DFT results

Compound  Space group  Theory  Remark  Result
Pt2Co3  R-3m  GGA-PBEsol  -  elastic stiffness coefficient c13 143.6 GPa; elastic stiffness coefficient c33 434.1 GPa; elastic stiffness coefficient c44 100.9 GPa; largest single-site spin moment (m_max) 1.884 μ_B; VRH Poisson's ratio 0.290; polycrystalline longitudinal sound velocity 5.284 km s⁻¹
AlNb  P-6m2  GGA-PBEsol  -  elastic stiffness coefficient c13 77.58 GPa; elastic stiffness coefficient c33 301.9 GPa; elastic stiffness coefficient c44 85.07 GPa; VRH Poisson's ratio 0.334; polycrystalline longitudinal sound velocity 6.121 km s⁻¹; v_t (polycrystal) 3.059 km s⁻¹
Cu2NiBa  R-3m  GGA-PBEsol  -  elastic stiffness coefficient c13 19.93 GPa; elastic stiffness coefficient c33 106.6 GPa; elastic stiffness coefficient c44 8.56 GPa; intraband plasma frequency ω_p (isotropic average) 4.474 eV; intraband plasma energy for polarisation parallel to the basal plane 5.051 eV; ω_p ∥ c 3.003 eV
ZrScP2  P4/mmm  BEEF-vdW  -  elastic stiffness coefficient c13 37.91 GPa; elastic stiffness coefficient c33 275.0 GPa; elastic stiffness coefficient c44 53.43 GPa; intraband plasma frequency ω_p (isotropic average) 5.120 eV; intraband plasma energy for polarisation parallel to the basal plane 5.021 eV; ω_p ∥ c 5.312 eV
Co2La2GeSi  P4mm  GGA-PBEsol  -  elastic stiffness coefficient c13 42.18 GPa; elastic stiffness coefficient c33 70.15 GPa; elastic stiffness coefficient c44 23.30 GPa; largest single-site spin moment (m_max) 0.403 μ_B; VRH Poisson's ratio 0.274; polycrystalline longitudinal sound velocity 3.951 km s⁻¹
CoWZrSi2  I-4m2  GGA-PBEsol  -  elastic stiffness coefficient c13 155.7 GPa; elastic stiffness coefficient c33 300.6 GPa; elastic stiffness coefficient c44 48.25 GPa; largest single-site spin moment (m_max) 0.875 μ_B; VRH Poisson's ratio 0.374; polycrystalline longitudinal sound velocity 5.500 km s⁻¹
Ga4C2SSe  I-4  r²SCAN  -  elastic stiffness coefficient c13 81.53 GPa; elastic stiffness coefficient c33 165.7 GPa; elastic stiffness coefficient c44 91.46 GPa; polycrystalline longitudinal sound velocity 6.180 km s⁻¹; v_t (polycrystal) 3.594 km s⁻¹; Debye temperature from elastic wave velocities 467.1 K
stannite ZnAg2GeS4  -  HSE06  -  elastic stiffness coefficient c13 51.76 GPa; elastic stiffness coefficient c33 91.94 GPa; elastic stiffness coefficient c44 28.08 GPa; VRH Poisson's ratio 0.339; polycrystalline longitudinal sound velocity 4.460 km s⁻¹; v_t (polycrystal) 2.204 km s⁻¹
Cd2Pb2S3Se  R-3m  GGA-PBEsol  -  elastic stiffness coefficient c13 53.29 GPa; elastic stiffness coefficient c33 101.8 GPa; elastic stiffness coefficient c44 36.62 GPa; VRH Poisson's ratio 0.317; polycrystalline longitudinal sound velocity 3.823 km s⁻¹; v_t (polycrystal) 1.979 km s⁻¹
InPdCuLa  R3m  GGA-PBEsol  -  elastic stiffness coefficient c13 51.02 GPa; elastic stiffness coefficient c33 76.68 GPa; elastic stiffness coefficient c44 30.63 GPa; intraband plasma frequency ω_p (isotropic average) 4.866 eV; intraband plasma energy for polarisation parallel to the basal plane 5.552 eV; ω_p ∥ c 3.065 eV
HgCaCl2  R-3m  LDA  doubtful: it relaxed to a cell whose proportions differ from the given one's by over 8%  elastic stiffness coefficient c13 11.74 GPa; elastic stiffness coefficient c33 22.68 GPa; elastic stiffness coefficient c44 5.31 GPa; VRH Poisson's ratio 0.311; polycrystalline longitudinal sound velocity 2.458 km s⁻¹; v_t (polycrystal) 1.288 km s⁻¹
CuIr2Ti  I4/mmm  GGA-PBEsol  -  elastic stiffness coefficient c13 225.5 GPa; elastic stiffness coefficient c33 313.3 GPa; elastic stiffness coefficient c44 137.8 GPa; intraband plasma frequency ω_p (isotropic average) 5.653 eV; intraband plasma energy for polarisation parallel to the basal plane 5.714 eV; ω_p ∥ c 5.527 eV
InSc4YN6  P3m1  GGA-PBEsol  -  elastic stiffness coefficient c13 98.91 GPa; elastic stiffness coefficient c33 390.6 GPa; elastic stiffness coefficient c44 117.5 GPa; VRH Poisson's ratio 0.228; polycrystalline longitudinal sound velocity 8.295 km s⁻¹; v_t (polycrystal) 4.923 km s⁻¹
AlCs2F5  P4/mmm  PBEsol+D3(BJ)  -  elastic stiffness coefficient c13 26.18 GPa; elastic stiffness coefficient c33 99.81 GPa; elastic stiffness coefficient c44 24.76 GPa; VRH Poisson's ratio 0.254; polycrystalline longitudinal sound velocity 3.853 km s⁻¹; v_t (polycrystal) 2.212 km s⁻¹
CuNb  P4/mmm  BEEF-vdW  -  elastic stiffness coefficient c13 122.4 GPa; elastic stiffness coefficient c33 214.4 GPa; elastic stiffness coefficient c44 98.53 GPa; VRH Poisson's ratio 0.353; polycrystalline longitudinal sound velocity 5.110 km s⁻¹; v_t (polycrystal) 2.432 km s⁻¹
SrAgZnGa  R3m  GGA-PBEsol  -  elastic stiffness coefficient c13 21.38 GPa; elastic stiffness coefficient c33 69.70 GPa; elastic stiffness coefficient c44 13.51 GPa; intraband plasma frequency ω_p (isotropic average) 5.017 eV; intraband plasma energy for polarisation parallel to the basal plane 5.749 eV; direction-averaged ρλ 14.84 10⁻¹⁶ Ω m²
TaAuPtPd  I-4m2  GGA-PBEsol  -  elastic stiffness coefficient c13 209.5 GPa; elastic stiffness coefficient c33 337.7 GPa; elastic stiffness coefficient c44 118.6 GPa; intraband plasma frequency ω_p (isotropic average) 3.753 eV; intraband plasma energy for polarisation parallel to the basal plane 4.199 eV; ω_p ∥ c 2.643 eV
GaAg2BS4  I-4  GGA-PBEsol  -  elastic stiffness coefficient c13 73.00 GPa; elastic stiffness coefficient c33 101.1 GPa; elastic stiffness coefficient c44 19.34 GPa; VRH Poisson's ratio 0.381; polycrystalline longitudinal sound velocity 4.886 km s⁻¹; v_t (polycrystal) 2.142 km s⁻¹
NiAuSb2  P-3m1  GGA-PBEsol  -  elastic stiffness coefficient c13 78.05 GPa; elastic stiffness coefficient c33 177.3 GPa; elastic stiffness coefficient c44 27.80 GPa; intraband plasma frequency ω_p (isotropic average) 6.131 eV; intraband plasma energy for polarisation parallel to the basal plane 6.559 eV; ω_p ∥ c 5.169 eV
InFe6Si  P4/mmm  r²SCAN  doubtful: it relaxed to a cell whose proportions differ from the given one's by over 8%  elastic stiffness coefficient c13 141.2 GPa; elastic stiffness coefficient c33 165.3 GPa; elastic stiffness coefficient c44 111.4 GPa; largest single-site spin moment (m_max) 2.746 μ_B; VRH Poisson's ratio 0.351; polycrystalline longitudinal sound velocity 5.361 km s⁻¹
ordered AlP0.8As0.2  I-4  GGA-PBEsol  -  elastic stiffness coefficient c13 63.94 GPa; elastic stiffness coefficient c33 123.7 GPa; elastic stiffness coefficient c44 57.48 GPa; VRH Poisson's ratio 0.276; estimated Vickers hardness (empirical correlation) 6.674 GPa; polycrystalline longitudinal sound velocity 7.353 km s⁻¹
Al2PtMo  P4/mmm  GGA-PBEsol  -  elastic stiffness coefficient c13 181.3 GPa; elastic stiffness coefficient c33 202.8 GPa; elastic stiffness coefficient c44 114.6 GPa; intraband plasma frequency ω_p (isotropic average) 4.688 eV; intraband plasma energy for polarisation parallel to the basal plane 5.056 eV; ω_p ∥ c 3.849 eV
NiRu2  I4/mmm  HSE06  -  elastic stiffness coefficient c13 217.9 GPa; elastic stiffness coefficient c33 347.7 GPa; elastic stiffness coefficient c44 187.8 GPa; VRH Poisson's ratio 0.285; polycrystalline longitudinal sound velocity 6.312 km s⁻¹; v_t (polycrystal) 3.460 km s⁻¹
NiTiHf2  P4mm  GGA-PBEsol  -  elastic stiffness coefficient c13 109.6 GPa; elastic stiffness coefficient c33 167.1 GPa; elastic stiffness coefficient c44 66.97 GPa; intraband plasma frequency ω_p (isotropic average) 3.790 eV; intraband plasma energy for polarisation parallel to the basal plane 3.886 eV; ω_p ∥ c 3.590 eV
BaCa2Bi2  P-3m1  GGA-PBEsol  -  elastic stiffness coefficient c13 20.44 GPa; elastic stiffness coefficient c33 37.69 GPa; elastic stiffness coefficient c44 22.93 GPa; VRH Poisson's ratio 0.265; polycrystalline longitudinal sound velocity 3.080 km s⁻¹; v_t (polycrystal) 1.742 km s⁻¹
VSTe  R-3m  HSE06+D3(BJ)  -  elastic stiffness coefficient c13 12.59 GPa; elastic stiffness coefficient c33 57.55 GPa; elastic stiffness coefficient c44 22.11 GPa; largest single-site spin moment (m_max) 1.709 μ_B; VRH Poisson's ratio 0.314
SrAg2Se2  P-3m1  r²SCAN  -  elastic stiffness coefficient c13 36.64 GPa; elastic stiffness coefficient c33 82.07 GPa; elastic stiffness coefficient c44 13.86 GPa; VRH Poisson's ratio 0.342; polycrystalline longitudinal sound velocity 3.552 km s⁻¹; v_t (polycrystal) 1.739 km s⁻¹
AlGa2NP2  I-4m2  GGA-PBEsol  -  elastic stiffness coefficient c13 80.07 GPa; elastic stiffness coefficient c33 155.3 GPa; elastic stiffness coefficient c44 67.94 GPa; VRH Poisson's ratio 0.275; estimated Vickers hardness (empirical correlation) 8.498 GPa; polycrystalline longitudinal sound velocity 6.762 km s⁻¹
Ag2Ba2SeTeF2  P4mm  GGA-PBEsol  -  elastic stiffness coefficient c13 41.77 GPa; elastic stiffness coefficient c33 57.24 GPa; elastic stiffness coefficient c44 27.43 GPa; VRH Poisson's ratio 0.309; polycrystalline longitudinal sound velocity 3.498 km s⁻¹; v_t (polycrystal) 1.839 km s⁻¹
In4AlP5  I-4m2  r²SCAN  -  elastic stiffness coefficient c13 55.92 GPa; elastic stiffness coefficient c33 104.2 GPa; elastic stiffness coefficient c44 49.23 GPa; VRH Poisson's ratio 0.279; estimated Vickers hardness (empirical correlation) 5.655 GPa; polycrystalline longitudinal sound velocity 5.311 km s⁻¹
VGeBi  I4mm  GGA-PBEsol  -  elastic stiffness coefficient c13 51.65 GPa; elastic stiffness coefficient c33 99.42 GPa; elastic stiffness coefficient c44 42.00 GPa; VRH Poisson's ratio 0.272; polycrystalline longitudinal sound velocity 3.928 km s⁻¹; v_t (polycrystal) 2.199 km s⁻¹
Al3GaIn2P6  P31m  GGA-PBEsol  -  elastic stiffness coefficient c13 41.32 GPa; elastic stiffness coefficient c33 160.2 GPa; elastic stiffness coefficient c44 32.95 GPa; VRH Poisson's ratio 0.282; estimated Vickers hardness (empirical correlation) 6.104 GPa; polycrystalline longitudinal sound velocity 6.105 km s⁻¹